LAK on r²SCAN geometries run on InGaZnO4 in a low-density amorphous state at 5.53 g/cm³, Zn atom (bonded to 4 O at 1.97 to 2.02 Å), defect-free, quenched sample 7 (remark: such values missed their lab check; a learned potential made the glass) finished: quadrupole coupling C_Q of ⁶⁷Zn = 9.8 MHz